Relaxed structures from a DFT study of these cases:
- an S vacancy with added 2 F near the interface of amorphous HfO2 on monolayer WS2
- an S vacancy near the interface of amorphous HfO2 on monolayer WS2

They can include metastable forms and reference structures, such as a clean host or a free molecule. Learned potentials proposed many of the starting structures, and made any amorphous part.

A periodic cell (F2H8Hf46O96S31W16, charge -4), relaxed in r2SCAN+rVV10:
199
Lattice="12.6808 0 0 0 10.9819 0 0 0 19.6542" pbc="T T T"
S 7.516 1.361 1.229
S 2.669 4.107 1.344
S 5.994 4.163 1.313
S 1.143 1.325 1.444
S 4.309 1.35 1.397
S 12.227 4.081 1.446
S 1.109 6.844 1.372
S 4.289 6.867 1.359
S 7.513 6.921 1.383
S 10.655 6.873 1.405
S 2.694 9.605 1.37
S 12.225 9.638 1.422
S 10.642 1.363 1.549
S 9.098 4.113 1.465
S 5.883 9.706 1.461
S 9.081 9.689 1.474
W 4.387 3.265 2.771
W 7.472 3.1 2.946
W 2.723 5.925 2.915
W 5.922 5.985 2.911
W 1.129 8.658 2.941
W 4.255 8.673 2.933
W 2.714 0.377 2.989
W 12.281 0.429 3.048
W 8.891 0.569 3.044
W 6.006 0.651 2.952
W 1.167 3.172 2.989
W 12.232 5.939 2.975
W 9.062 5.998 2.979
W 7.47 8.713 2.967
W 10.688 8.685 2.988
W 10.662 3.219 3.053
F 4.267 0.839 4.291
S 2.854 4.045 4.456
S 5.876 4.088 4.453
S 9.013 4.139 4.546
S 1.168 6.822 4.512
S 4.313 6.841 4.484
S 7.45 6.892 4.521
S 2.693 9.513 4.508
S 9.042 9.624 4.521
S 12.272 9.558 4.549
S 5.859 9.685 4.473
S 1.199 1.365 4.578
S 10.614 1.357 4.615
S 12.282 4.128 4.566
S 10.651 6.863 4.555
S 7.386 1.458 4.759
F 3.088 0.357 6.303
H 11.462 7.526 6.747
H 8.951 10.111 6.651
H 8.967 3.399 7.148
O 11.968 10.704 7.27
O 12.064 2.582 7.396
H 6.28 5.462 7.413
O 12.21 7.578 7.36
O 9.211 10.694 7.379
Hf 10.732 1.192 7.458
O 2.728 2.584 7.497
O 6.76 6.291 7.582
O 1.507 4.862 7.679
O 3.647 6.511 7.76
O 8.934 2.841 7.946
O 5.389 3.882 7.884
O 4.371 9.742 7.946
O 1.954 9.731 8.061
Hf 3.168 0.633 8.176
O 5.241 1.105 8.297
Hf 3.565 4.552 8.298
Hf 1.002 2.958 8.442
O 11.015 5.003 8.368
Hf 0.047 9.341 8.412
O 7.6 8.941 8.54
Hf 0.082 5.904 8.595
Hf 6.663 2.591 8.67
Hf 3.288 8.184 8.67
Hf 6.024 10.198 8.884
O 1.143 1.118 9.213
O 1.302 7.529 9.153
O 7.559 0.664 9.285
Hf 7.235 6.989 9.301
O 10.477 0.742 9.405
Hf 9.149 10.039 9.412
O 9.164 6.442 9.475
O 10.753 8.837 9.471
O 7.521 4.444 9.612
Hf 9.643 4.399 9.639
O 5.363 8.03 9.639
O 2.954 3.211 9.813
O 0.559 4.318 9.945
O 3.789 5.505 10.246
O 3.223 0.162 10.322
O 0.46 9.762 10.394
O 12.214 6.573 10.534
O 6.024 2.535 10.557
O 11.163 3.196 10.616
O 3.102 8.29 10.801
O 5.85 10.555 10.825
O 8.481 8.533 10.908
O 8.613 2.65 11.02
Hf 10.251 7.358 10.99
Hf 1.292 0.562 11.139
O 6.562 6.206 11.186
Hf 0.902 8.003 11.214
Hf 10.375 1.547 11.307
Hf 4.675 6.963 11.313
O 8.94 10.917 11.341
Hf 7.17 1.053 11.446
O 10.282 5.337 11.426
Hf 3.048 4.041 11.578
Hf 6.919 4.145 11.607
Hf 12.229 4.694 11.687
Hf 4.071 10.185 11.861
O 1.545 5.405 12.049
O 12.112 0.779 12.191
O 1.844 2.301 12.169
O 11.677 8.3 12.187
O 4.992 4.194 12.399
O 5.267 8.6 12.532
O 2.099 10.251 12.502
Hf 8.312 9.289 12.806
O 9.341 7.388 13.043
O 4.587 0.6 13.101
O 6.944 2.4 13.082
O 8.269 4.652 13.088
O 1.58 7.888 13.067
O 3.811 6.51 13.159
O 7.189 10.865 13.219
O 9.867 1.702 13.304
O 12.345 3.591 13.424
O 10.006 9.839 13.56
O 12.236 6.168 13.696
O 2.85 4.027 13.782
Hf 1.85 6.086 14.039
Hf 11.249 0.377 14.13
Hf 11.114 7.951 14.116
Hf 1.377 2.599 14.178
O 6.092 5.96 14.233
Hf 8.589 2.98 14.353
Hf 8.119 6.277 14.428
Hf 5.069 7.734 14.362
O 7.245 8.309 14.428
Hf 1.669 9.466 14.41
Hf 5.961 0.884 14.492
Hf 4.716 4.478 14.515
O 12.314 9.604 14.58
O 1.782 0.55 14.7
O 3.61 9.096 14.88
O 4.846 2.498 15.164
Hf 11.622 4.784 15.213
O 10.055 6.158 15.184
O 12.5 1.761 15.371
O 1 4.591 15.374
O 1.397 7.553 15.413
O 10.253 3.264 15.494
O 7.864 4.52 15.538
O 3.517 5.888 15.51
O 7.576 1.775 15.624
O 5.758 10.302 15.719
O 10.263 0.534 15.809
O 9.993 8.69 15.891
O 2.306 2.606 16.146
O 5.304 7.797 16.371
O 12.044 6.552 16.464
O 7.926 6.915 16.502
O 5.356 4.513 16.611
Hf 7.149 8.868 16.642
Hf 1.337 0.731 16.748
O 1.701 9.685 16.674
Hf 3.977 9.533 16.886
Hf 11.272 2.091 17.065
Hf 4.276 2.48 17.125
O 8.151 10.52 17.12
O 11.881 4.094 17.19
Hf 10.229 7.113 17.162
O 3.398 0.541 17.309
Hf 1.284 4.004 17.341
Hf 0.888 7.75 17.293
O 12.134 0.129 17.423
Hf 7.283 5.053 17.367
Hf 10.315 10.193 17.365
Hf 3.88 6.027 17.494
Hf 7.762 1.507 17.642
O 3.119 7.937 17.811
O 5.815 1.627 17.949
O 1.694 5.948 17.863
O 11.654 8.484 17.947
O 0.594 2.224 18.029
O 3.314 4.039 18.042
O 7.946 3.41 18.113
O 9.813 1.235 18.193
O 9.226 5.648 18.246
O 5.732 9.34 18.159
O 8.993 8.521 18.255
O 5.764 6.097 18.483
H 9.574 4.942 18.807
H 5.903 9.887 18.944
H 5.931 6.698 19.221
H 8.889 8.501 19.218

A periodic cell (F2H8Hf46O96S31W16, charge -4), relaxed in r2SCAN+rVV10:
199
Lattice="12.6808 0 0 0 10.9819 0 0 0 19.6542" pbc="T T T"
S 4.148 1.479 1.199
S 1.023 6.927 1.35
S 2.589 9.671 1.252
S 0.964 1.485 1.358
S 12.136 4.203 1.449
S 4.213 6.984 1.379
S 7.402 7.003 1.425
S 10.545 6.954 1.439
S 12.086 9.754 1.383
S 7.367 1.471 1.498
S 10.541 1.517 1.509
S 2.708 4.185 1.47
S 5.77 4.208 1.472
S 8.975 4.217 1.498
S 8.96 9.765 1.48
S 5.825 9.9 1.512
W 2.612 0.538 2.75
W 2.632 6.091 2.95
W 1.023 8.781 2.873
W 4.163 8.843 2.89
W 12.15 0.571 3.001
W 5.595 0.841 3.031
W 4.282 3.079 3.002
W 1.07 3.274 2.978
W 7.385 3.323 3.047
W 5.793 6.12 2.973
W 8.956 6.069 3.024
W 12.16 6.051 2.982
W 7.379 8.808 3.007
W 10.562 8.8 2.978
W 8.995 0.574 3.062
W 10.568 3.332 3.07
S 2.598 9.753 4.393
S 1.189 1.431 4.49
S 2.712 4.195 4.511
S 1.073 6.997 4.51
S 4.195 7.049 4.494
S 8.966 9.684 4.545
S 12.183 9.683 4.495
S 5.713 9.842 4.504
S 7.385 1.493 4.63
S 10.586 1.477 4.641
S 12.213 4.237 4.572
S 5.779 4.296 4.561
S 8.958 4.253 4.62
S 7.355 7 4.574
S 10.575 6.975 4.552
F 4.695 1.847 4.693
F 3.37 0.374 6.228
H 8.975 10.105 6.662
H 11.46 7.516 6.754
H 8.979 3.392 7.159
O 11.967 10.692 7.265
O 12.083 2.574 7.401
H 6.304 5.443 7.412
O 12.211 7.564 7.363
O 9.214 10.703 7.386
Hf 10.746 1.192 7.473
O 2.738 2.54 7.487
O 6.782 6.268 7.599
O 1.53 4.843 7.688
O 3.679 6.488 7.767
O 8.944 2.82 7.948
O 5.407 3.853 7.899
O 4.405 9.705 7.947
O 1.979 9.727 7.988
Hf 3.202 0.594 8.108
O 5.272 1.075 8.303
Hf 3.584 4.53 8.298
Hf 1.026 2.933 8.447
O 11.029 4.99 8.372
Hf 0.072 9.331 8.392
O 7.626 8.923 8.547
Hf 0.1 5.886 8.594
Hf 6.68 2.569 8.684
Hf 3.308 8.164 8.657
Hf 6.048 10.176 8.892
O 1.32 7.528 9.133
O 1.147 1.087 9.2
O 7.584 0.646 9.299
Hf 7.257 6.971 9.312
O 10.498 0.73 9.414
Hf 9.173 10.025 9.419
O 9.185 6.426 9.484
O 10.775 8.823 9.472
O 7.544 4.423 9.623
Hf 9.666 4.384 9.65
O 5.387 8.01 9.648
O 2.95 3.198 9.806
O 0.566 4.302 9.941
O 3.823 5.471 10.25
O 3.247 0.135 10.295
O 0.486 9.748 10.371
O 12.249 6.561 10.536
O 6.043 2.513 10.567
O 11.182 3.179 10.626
O 3.121 8.263 10.789
O 5.876 10.535 10.833
O 8.508 8.515 10.916
O 8.636 2.63 11.034
Hf 10.279 7.345 10.99
Hf 1.321 0.542 11.12
O 6.583 6.188 11.197
Hf 0.928 7.999 11.207
Hf 10.405 1.526 11.316
Hf 4.694 6.939 11.314
O 10.312 5.325 11.428
O 8.969 10.896 11.351
Hf 7.199 1.031 11.453
Hf 3.082 4.006 11.583
Hf 6.939 4.125 11.612
Hf 12.257 4.676 11.692
Hf 4.089 10.161 11.843
O 1.579 5.359 12.054
O 12.14 0.751 12.192
O 1.878 2.267 12.167
O 11.706 8.286 12.189
O 5.019 4.17 12.411
O 5.278 8.579 12.535
O 2.115 10.212 12.485
Hf 8.339 9.265 12.814
O 9.369 7.364 13.049
O 4.596 0.567 13.103
O 6.962 2.379 13.086
O 8.296 4.636 13.086
O 1.604 7.851 13.061
O 3.837 6.486 13.167
O 7.209 10.838 13.221
O 9.896 1.674 13.31
O 12.371 3.557 13.421
O 10.032 9.812 13.569
O 12.259 6.135 13.689
O 2.884 3.987 13.787
Hf 1.882 6.053 14.041
Hf 11.28 0.346 14.133
Hf 11.144 7.921 14.117
Hf 1.407 2.565 14.176
O 6.115 5.929 14.247
Hf 8.619 2.965 14.333
Hf 8.143 6.253 14.437
Hf 5.098 7.709 14.364
O 7.269 8.28 14.433
Hf 1.699 9.429 14.404
Hf 5.97 0.846 14.491
Hf 4.745 4.439 14.532
O 12.345 9.573 14.582
O 1.811 0.514 14.696
O 3.636 9.062 14.891
O 4.876 2.46 15.188
Hf 11.649 4.749 15.21
O 10.08 6.124 15.186
O 12.528 1.726 15.367
O 1.027 4.552 15.368
O 1.425 7.519 15.411
O 10.274 3.232 15.495
O 7.888 4.489 15.543
O 3.539 5.84 15.523
O 7.611 1.741 15.589
O 5.785 10.266 15.727
O 10.291 0.499 15.814
O 10.03 8.657 15.897
O 2.341 2.567 16.145
O 5.329 7.762 16.379
O 12.075 6.515 16.459
O 7.95 6.886 16.511
O 5.383 4.478 16.626
Hf 1.368 0.692 16.744
Hf 7.164 8.833 16.662
O 1.73 9.647 16.675
Hf 3.999 9.488 16.899
Hf 11.303 2.055 17.062
O 8.181 10.477 17.13
Hf 4.306 2.427 17.154
O 11.909 4.058 17.185
Hf 10.264 7.077 17.16
O 3.425 0.502 17.316
Hf 1.315 3.965 17.334
Hf 0.921 7.712 17.297
O 12.163 0.092 17.423
Hf 7.306 5.021 17.377
Hf 10.35 10.154 17.374
Hf 3.903 5.978 17.51
Hf 7.808 1.484 17.571
O 3.141 7.892 17.811
O 5.875 1.561 17.927
O 1.72 5.905 17.865
O 11.691 8.443 17.948
O 0.617 2.188 18.013
O 7.96 3.375 18.125
O 3.335 3.992 18.056
O 9.835 1.201 18.193
O 9.257 5.615 18.247
O 5.753 9.297 18.185
O 9.039 8.486 18.272
O 5.78 6.04 18.515
H 9.608 4.904 18.798
H 5.906 9.84 18.979
H 8.927 8.394 19.228
H 5.952 6.611 19.277

A periodic cell (F2H8Hf46O96S31W16, charge -4), relaxed in r2SCAN+rVV10:
199
Lattice="12.6808 0 0 0 10.9819 0 0 0 19.6542" pbc="T T T"
S 7.563 1.381 1.124
S 4.316 1.387 1.411
S 5.904 4.131 1.433
S 1.143 6.872 1.413
S 4.298 6.906 1.421
S 7.5 6.91 1.425
S 10.672 6.869 1.405
S 12.265 9.649 1.428
S 2.721 9.677 1.407
S 5.92 9.668 1.413
S 1.15 1.384 1.453
S 10.696 1.38 1.507
S 2.746 4.125 1.452
S 9.096 4.143 1.458
S 12.247 4.121 1.452
S 9.135 9.71 1.483
W 6.068 0.627 2.821
W 7.504 3.038 2.937
W 12.296 0.445 3.043
W 2.71 0.503 3.009
W 8.913 0.651 2.981
W 1.156 3.219 3.027
W 4.319 3.172 2.982
W 10.675 3.229 3.039
W 2.737 5.98 2.986
W 5.899 6.007 2.979
W 9.077 6.014 2.998
W 12.244 5.968 2.999
W 1.161 8.706 2.965
W 7.485 8.747 2.965
W 10.731 8.672 2.983
W 4.293 8.753 2.964
F 3.939 1.59 4.34
S 5.938 4.103 4.509
S 9.016 4.14 4.544
S 1.167 6.883 4.55
S 4.326 6.92 4.54
S 7.472 6.937 4.537
S 2.727 9.616 4.521
S 9.089 9.686 4.474
S 5.878 9.782 4.467
S 1.162 1.397 4.605
S 10.621 1.366 4.608
S 2.78 4.146 4.557
S 12.255 4.155 4.588
S 10.659 6.878 4.579
S 12.288 9.583 4.552
S 7.339 1.42 4.702
F 3.407 0.357 6.275
H 8.964 10.113 6.63
H 11.452 7.521 6.753
H 8.953 3.404 7.142
O 11.957 10.702 7.269
Hf 10.72 1.192 7.446
O 12.056 2.58 7.403
H 6.273 5.452 7.415
O 12.202 7.576 7.364
O 9.198 10.693 7.37
O 2.695 2.533 7.485
O 6.751 6.281 7.584
O 1.507 4.844 7.681
O 3.649 6.501 7.76
O 8.921 2.841 7.938
O 5.375 3.866 7.886
O 1.958 9.74 8.007
O 4.381 9.711 7.969
Hf 3.173 0.608 8.15
O 5.24 1.092 8.324
Hf 3.556 4.547 8.299
O 11.014 4.999 8.37
Hf 0.048 9.341 8.405
Hf 0.993 2.939 8.453
O 7.597 8.932 8.544
Hf 0.08 5.897 8.591
Hf 6.655 2.583 8.678
Hf 3.287 8.17 8.672
Hf 6.027 10.192 8.895
O 1.3 7.533 9.139
O 1.12 1.099 9.218
O 7.561 0.663 9.288
Hf 7.229 6.978 9.303
O 10.467 0.747 9.397
Hf 9.148 10.038 9.406
O 9.162 6.439 9.472
O 10.754 8.839 9.468
O 7.513 4.444 9.616
Hf 9.637 4.397 9.638
O 5.362 8.008 9.652
O 2.944 3.207 9.804
O 0.56 4.316 9.949
O 3.783 5.5 10.243
O 3.224 0.154 10.308
O 0.47 9.751 10.386
O 12.212 6.57 10.525
O 6.021 2.532 10.566
O 11.16 3.196 10.614
O 3.098 8.277 10.802
O 5.86 10.545 10.835
O 8.483 8.532 10.906
O 8.61 2.65 11.019
Hf 10.248 7.359 10.985
Hf 1.289 0.554 11.138
O 6.564 6.202 11.198
Hf 0.901 7.992 11.212
Hf 10.372 1.545 11.303
Hf 4.673 6.95 11.322
O 8.94 10.914 11.34
O 10.278 5.337 11.424
Hf 7.172 1.052 11.452
Hf 3.037 4.036 11.574
Hf 6.915 4.142 11.612
Hf 12.222 4.693 11.686
Hf 4.07 10.183 11.855
O 1.541 5.41 12.046
O 12.108 0.772 12.186
O 1.84 2.297 12.165
O 11.676 8.295 12.184
O 4.982 4.204 12.397
O 5.262 8.597 12.531
O 2.102 10.248 12.501
Hf 8.307 9.288 12.803
O 9.336 7.386 13.042
O 4.589 0.598 13.095
O 6.938 2.402 13.087
O 8.263 4.649 13.094
O 1.571 7.887 13.068
O 3.806 6.513 13.176
O 7.195 10.868 13.226
O 9.861 1.703 13.301
O 12.341 3.589 13.42
O 10.002 9.836 13.557
O 12.227 6.166 13.696
O 2.839 4.026 13.776
Hf 1.841 6.085 14.041
Hf 11.24 0.378 14.128
Hf 11.105 7.951 14.115
Hf 1.37 2.598 14.175
O 6.083 5.962 14.243
Hf 8.579 2.975 14.365
Hf 8.114 6.274 14.429
Hf 5.071 7.743 14.366
O 7.241 8.308 14.427
Hf 1.659 9.464 14.407
Hf 5.957 0.887 14.495
Hf 4.703 4.482 14.518
O 12.306 9.604 14.578
O 1.776 0.549 14.697
O 3.597 9.087 14.882
O 4.837 2.501 15.165
Hf 11.612 4.786 15.215
O 10.047 6.16 15.188
O 12.494 1.759 15.369
O 0.989 4.589 15.372
O 1.383 7.551 15.414
O 10.247 3.264 15.494
O 7.856 4.521 15.545
O 3.494 5.871 15.523
O 7.565 1.777 15.636
O 5.748 10.287 15.698
O 10.255 0.533 15.806
O 9.984 8.693 15.892
O 2.3 2.606 16.144
O 5.296 7.79 16.381
O 12.032 6.55 16.471
O 7.917 6.92 16.503
O 5.34 4.513 16.617
Hf 7.141 8.874 16.637
Hf 1.327 0.729 16.745
O 1.689 9.682 16.672
Hf 3.961 9.528 16.882
Hf 11.265 2.091 17.064
Hf 4.264 2.482 17.127
O 8.135 10.527 17.125
O 11.874 4.092 17.189
Hf 10.217 7.116 17.168
O 3.385 0.538 17.307
Hf 1.274 4.003 17.338
Hf 0.875 7.749 17.294
O 12.123 0.129 17.422
Hf 7.268 5.063 17.371
Hf 10.302 10.196 17.364
Hf 3.865 6.022 17.502
Hf 7.749 1.514 17.67
O 3.108 7.936 17.818
O 5.793 1.608 17.948
O 1.68 5.946 17.872
O 11.645 8.487 17.949
O 0.589 2.222 18.027
O 7.913 3.42 18.123
O 3.296 4.034 18.058
O 5.717 9.364 18.145
O 9.805 1.243 18.187
O 9.21 5.652 18.248
O 8.984 8.527 18.259
O 5.742 6.078 18.512
H 9.546 4.971 18.847
H 5.905 9.984 18.866
H 8.888 8.551 19.224
H 5.917 6.661 19.262

A periodic cell (F2H8Hf46O96S31W16, charge -4), relaxed in r2SCAN+rVV10:
199
Lattice="12.6808 0 0 0 10.9819 0 0 0 19.6542" pbc="T T T"
S 7.347 1.401 1.329
S 2.508 9.617 1.298
S 0.863 1.45 1.386
S 4.142 1.433 1.432
S 0.941 6.871 1.397
S 4.121 6.904 1.389
S 10.469 6.936 1.442
S 11.995 9.714 1.419
S 2.575 4.131 1.454
S 5.751 4.185 1.472
S 12.023 4.168 1.479
S 7.317 7.001 1.468
S 8.866 9.743 1.505
S 5.71 9.784 1.498
S 10.442 1.482 1.55
S 8.847 4.21 1.553
W 2.46 0.479 2.8
W 0.943 8.735 2.906
W 4.069 8.749 2.931
W 12.062 0.531 3.032
W 5.812 0.677 3.027
W 7.278 3.095 3.047
W 0.962 3.234 3.007
W 4.183 3.239 3.018
W 2.564 5.986 2.974
W 12.051 6.016 3.014
W 5.72 6.089 2.997
W 7.266 8.813 3.034
W 10.476 8.753 3.014
W 8.809 0.592 3.084
W 10.461 3.307 3.096
W 8.893 6.112 3.053
F 4.559 1.74 4.434
S 2.51 9.706 4.429
S 1.083 1.397 4.535
S 0.996 6.939 4.52
S 4.107 6.956 4.537
S 12.095 9.644 4.526
S 5.61 9.76 4.538
S 2.586 4.148 4.566
S 5.743 4.242 4.554
S 8.815 4.22 4.611
S 12.099 4.206 4.598
S 7.266 7.002 4.585
S 10.5 6.953 4.62
S 8.868 9.678 4.573
S 10.483 1.448 4.662
S 7.312 1.429 4.792
F 3.436 0.369 6.219
H 8.96 10.116 6.676
H 11.5 7.518 6.766
H 9.01 3.386 7.162
O 12.024 10.703 7.279
O 12.116 2.574 7.41
H 6.341 5.429 7.444
O 12.251 7.567 7.376
O 9.279 10.671 7.403
Hf 10.781 1.187 7.474
O 2.773 2.53 7.49
O 6.82 6.26 7.608
O 1.573 4.839 7.695
O 3.72 6.487 7.781
O 5.446 3.851 7.904
O 4.448 9.698 7.95
O 8.985 2.826 7.961
O 2.023 9.725 7.995
Hf 3.241 0.586 8.105
O 5.307 1.073 8.313
Hf 3.624 4.531 8.312
O 11.071 4.992 8.379
Hf 0.112 9.334 8.404
Hf 1.063 2.928 8.453
Hf 0.141 5.886 8.601
O 7.663 8.92 8.556
Hf 6.721 2.564 8.69
Hf 3.35 8.162 8.672
Hf 6.087 10.176 8.902
O 1.363 7.525 9.143
O 1.186 1.085 9.209
O 7.623 0.644 9.303
Hf 7.296 6.967 9.322
O 10.534 0.73 9.419
Hf 9.214 10.02 9.428
O 9.226 6.426 9.491
O 10.82 8.824 9.486
O 7.58 4.427 9.632
Hf 9.703 4.384 9.652
O 5.426 8.007 9.659
O 2.991 3.201 9.813
O 0.609 4.3 9.949
O 3.289 0.133 10.297
O 3.864 5.475 10.259
O 0.533 9.745 10.384
O 12.286 6.559 10.54
O 6.083 2.513 10.576
O 11.22 3.181 10.629
O 3.162 8.263 10.803
O 5.921 10.532 10.842
O 8.547 8.514 10.924
O 8.673 2.631 11.037
Hf 10.319 7.344 11
Hf 1.362 0.543 11.128
O 6.625 6.19 11.21
Hf 0.968 7.991 11.216
Hf 10.441 1.528 11.32
Hf 4.735 6.941 11.329
O 10.349 5.324 11.437
O 9.006 10.897 11.359
Hf 7.237 1.033 11.463
Hf 3.116 4.012 11.59
Hf 6.98 4.125 11.622
Hf 12.294 4.676 11.695
Hf 4.131 10.168 11.851
O 1.616 5.374 12.057
O 12.179 0.756 12.195
O 1.916 2.274 12.174
O 11.746 8.284 12.198
O 5.057 4.176 12.418
O 5.319 8.584 12.544
O 2.161 10.225 12.498
Hf 8.379 9.27 12.82
O 4.646 0.578 13.103
O 7.005 2.381 13.097
O 8.332 4.635 13.103
O 9.408 7.368 13.059
O 1.645 7.862 13.07
O 3.879 6.489 13.184
O 7.253 10.844 13.234
O 9.932 1.681 13.316
O 12.412 3.566 13.428
O 10.073 9.816 13.575
O 12.298 6.144 13.702
O 2.915 4 13.792
Hf 1.916 6.062 14.05
Hf 11.317 0.355 14.137
Hf 11.181 7.929 14.127
Hf 1.444 2.573 14.182
O 6.154 5.94 14.262
Hf 8.653 2.962 14.359
Hf 8.184 6.255 14.446
Hf 5.139 7.721 14.376
O 7.31 8.287 14.441
Hf 1.734 9.44 14.412
Hf 6.014 0.861 14.498
Hf 4.777 4.457 14.537
O 12.382 9.582 14.589
O 1.852 0.525 14.704
O 3.671 9.067 14.896
O 4.912 2.476 15.185
Hf 11.685 4.76 15.22
O 10.118 6.133 15.199
O 12.567 1.734 15.375
O 1.063 4.564 15.378
O 1.457 7.528 15.418
O 10.316 3.239 15.503
O 3.569 5.848 15.538
O 7.642 1.751 15.624
O 7.927 4.497 15.558
O 5.82 10.274 15.722
O 10.331 0.506 15.818
O 10.062 8.664 15.907
O 2.378 2.581 16.152
O 5.37 7.776 16.392
O 12.11 6.523 16.474
O 7.99 6.897 16.522
O 5.413 4.487 16.637
Hf 7.209 8.847 16.653
O 1.765 9.659 16.679
Hf 1.404 0.704 16.752
Hf 4.035 9.502 16.898
Hf 11.34 2.066 17.07
Hf 4.338 2.45 17.149
O 8.215 10.492 17.137
O 11.946 4.068 17.195
Hf 10.298 7.087 17.177
O 3.457 0.514 17.327
Hf 1.35 3.979 17.343
Hf 0.955 7.724 17.304
O 12.201 0.106 17.434
Hf 7.338 5.033 17.386
Hf 10.386 10.167 17.378
Hf 3.937 5.991 17.525
Hf 7.828 1.488 17.627
O 3.181 7.908 17.818
O 5.882 1.57 17.944
O 1.755 5.92 17.883
O 0.661 2.2 18.024
O 11.731 8.457 17.952
O 7.978 3.387 18.141
O 3.368 4.003 18.075
O 9.873 1.218 18.195
O 5.798 9.328 18.18
O 9.281 5.626 18.265
O 9.083 8.504 18.284
O 5.814 6.058 18.527
H 9.621 4.932 18.844
H 5.974 9.964 18.89
H 8.965 8.452 19.242
H 5.998 6.64 19.278
